We ran rev-vdW-DF2//r²SCAN+rVV10 on the removal of one surface atom as AgO(g) on initially unpassivated silver (100) surface with oxygen adsorbed to an areal density of 9.0 atoms/nm² (1.33 nm² surface cell) (remark: not checked against measurements; a rebuilt layer, which a real surface needn't reach; an upper bound) and found that its lowest-energy removal cost among the sites examined, any ligands taken off the surface is 4.75 eV.
When SiHCl₃(ads) → SiCl₃(ads) + H(ads) on iPr-amd-precovered (1.3 nm⁻²) Ni/Si-terminated NiSi(111) (1.54 nm² cell, iPr-amd: N,N'-diisopropylacetamidinate) is calculated with RPBE//rev-vdW-DF2 (remark: the layer rearranges into a higher form than its reference, and a lower one may exist; the clean surface's cell may differ in width), the ΔETS relative to the clean surface (gas-phase reference for both) is 0.70 eV.
When a free-standing (112) film of 8 cation layers cut from tetragonal (P42/nmc) ZrO2 (indexed on a 3.6 × 3.6 × 5.2 Å cell, with 1 × (O replaced by NH) on each face per 37 Å² cell) is calculated with HSE06 on r²SCAN+rVV10 geometries (remark: not checked against measurements; the bare film is only metastable; sensitive to the arrangement of H), the ionization energy shift with respect to the bare film (referenced to the bulk band edge, average of both faces) is -0.62 eV.
We ran HSE06 on r²SCAN+rVV10 geometries on wurtzite AlN alloyed with Li and V at 12.5% and 12.5% of the cation sites, respectively (fully relaxed, one Al₃₆Li₆V₆N₄₈ SQS, uniform switching through the layered hexagonal (P6_3/mmc) structure) (remark: not checked against measurements; a structure wasn't relaxed in its final electronic state; a structure has almost no gap, so the k-mesh may be too coarse; an electronic state is unsure) and found that its transition-state energy for polarization switching, relative to the initial polar state is 64.4 meV per formula unit.